Computed values

| formula | symmetry | functional | formation enthalpy [eV atom⁻¹] |
|---|---|---|---|
| Ag5Te4 (silver telluride) | Pmm2, no. 25 | r²SCAN | -0.02 |
| SnPb2GeTe4 | Cm, no. 8 | HSE | -0.30 |
| NdLuSc2O6 (neodymium lutetium scandium oxide) | Pmn21, no. 31 | r²SCAN | -3.79 |
| CsZnGaSb2 (cesium zinc gallium antimonide) | I-4m2, no. 119 | HSE | -0.35 |
| Sc10MoN11 (scandium molybdenum nitride) | C2/m, no. 12 | GGA-PBEsol | -1.95 |
| Ti4NbN4 (titanium niobium nitride) | I4/m, no. 87 | GGA-PBEsol | -1.71 |
| MoB2S4 | P3, no. 143 | r2SCAN+rVV10 | -0.68 |
| NdCrMnB6 (neodymium chromium manganese boride) | Imm2, no. 44 | r²SCAN | -0.52 |
| CsZn2As2 (cesium zinc arsenide) | I4/mmm, no. 139 | r²SCAN | -0.44 |
| HfTaCN | P4/mmm | r²SCAN | -1.24 |
| Ge5P6 | C2/m, no. 12 | HSE | 0.01 |
| SO2 (sulfurous anhydride) | Aea2, no. 41 | rev-vdW-DF2 | -1.08 |